First-principles data

1. CrTiLiNaSe4 [P2, no. 3], superlattice, 2/2 stacking: PBEsol+SOC magnetic moment 0.50 μ_B/atom
2. Cd2Zn2Mg2S4TeSe [Cm, no. 8], superlattice, 1/1 stacking: DFT (PBEsol) electron effective mass 0.15 m_0